[LAK on r2SCAN geometries] non-crystalline In-Ga oxide of metal composition In:Ga = 1:1, O atom (bonded to 1 In and 2 Ga; to 2 In and 2 Ga without the defect; 3.51 Å from the defect) at an O vacancy holding one H (charge +1; as H on metal; the missing O was bonded to 3 In and 1 Ga; nearest metals Ga at 1.8 Å, In at 2.3 Å, In at 2.4 Å, Ga at 3.2 Å and In at 3.3 Å) (remark: such values missed their lab check; a learned potential made the glass): ¹⁷O quadrupole coupling constant (C_Q) = 2.70 MHz
[LAK on r2SCAN geometries] amorphous indium gallium zinc oxide with an atomic ratio of In:Ga:Zn = 3:1:1, O atom (bonded to 4 In; 3.97 Å from the defect) at interstitial H (charge -1; as a hydroxyl; nearest metals In at 2.5 Å, Zn at 2.7 Å, In at 2.7 Å, In at 2.8 Å and In at 3.1 Å) (remark: such values missed their lab check; a learned potential made the glass; it may ionize in a larger cell; metals trap two of the electrons, and in HSE06 such forms are almost never as stable as charge +1; includes a lasting rearrangement of the glass): ¹⁷O quadrupole coupling constant (C_Q) = 3.09 MHz
[r2SCAN] amorphous indium gallium zinc oxide with an atomic ratio of In:Ga:Zn = 5:1:6, O atom (bonded to 1 In, 1 Ga and 2 Zn; 2.61 Å from the defect) at an O vacancy holding one H (charge -1; as H on metal; the missing O was bonded to 2 In and 2 Zn; nearest metals Zn at 1.9 Å, In at 2.1 Å, In at 2.1 Å, Zn at 2.5 Å and In at 3.2 Å) (remark: such values missed their lab check; a learned potential made the glass; it may ionize in a larger cell; metals trap two of the electrons, and in HSE06 such forms are almost never as stable as charge +1): ¹⁷O quadrupole coupling constant (C_Q) = 2.10 MHz, quadrupolar asymmetry parameter η_Q = 0.79
[r2SCAN] low-density non-crystalline InGaZnO₄ (mass density 5.24 g/cm³), O atom (bonded to 1 In, 1 Ga and 1 Zn; 2.75 Å from the defect) at an O vacancy (charge +2; the missing O was bonded to 1 Ga and 2 Zn; nearest metals Zn at 1.9 Å, Zn at 2.0 Å, Ga at 2.2 Å, Zn at 3.3 Å and Ga at 3.5 Å) (remark: such values missed their lab check; a learned potential made the glass): ¹⁷O quadrupole coupling constant (C_Q) = 5.94 MHz, quadrupolar asymmetry parameter η_Q = 0.23
[LAK on r2SCAN geometries] amorphous indium gallium zinc oxide with an atomic ratio of In:Ga:Zn = 1:3:2, O atom (bonded to 3 Ga; 3.31 Å from the defect) at an O vacancy holding one H (charge +1; as H on metal; the missing O was bonded to 2 Ga and 1 Zn; nearest metals Ga at 1.7 Å, Zn at 1.9 Å, Ga at 2.1 Å, Ga at 2.9 Å and In at 3.5 Å) (remark: such values missed their lab check; a learned potential made the glass): ¹⁷O quadrupole coupling constant (C_Q) = 5.83 MHz
[HSE06 on r2SCAN geometries] amorphous In-Ga-Zn oxide (In:Ga:Zn = 1:2:1), O atom (bonded to 1 In, 2 Ga and 1 Zn at 1.85 to 2.42 Å), defect-free, quenched sample 4 (remark: such values missed their lab check; a learned potential made the glass): ¹⁷O quadrupole coupling constant (C_Q) = -3.59 MHz
[HSE06 on r2SCAN geometries] amorphous indium gallium zinc oxide with an atomic ratio of In:Ga:Zn = 3:2:1, O atom (bonded to 1 In, 1 Ga and 1 Zn; 2.74 Å from the defect) at an O vacancy (charge 0; the missing O was bonded to 2 In and 1 Zn; nearest metals In at 1.6 Å, In at 2.3 Å, Ga at 2.8 Å, Zn at 2.9 Å and Ga at 3.4 Å) (remark: such values missed their lab check; a learned potential made the glass): ¹⁷O quadrupole coupling constant (C_Q) = 4.39 MHz
[LAK on r2SCAN geometries] non-crystalline In-Ga oxide of metal composition In:Ga = 1:2, O atom (bonded to 1 In and 2 Ga; 2.60 Å from the defect) at interstitial H (charge +1; as a hydroxyl; nearest metals Ga at 2.4 Å, Ga at 2.5 Å, In at 2.6 Å, In at 2.9 Å and In at 3.1 Å) (remark: such values missed their lab check; a learned potential made the glass): ¹⁷O quadrupole coupling constant (C_Q) = 5.69 MHz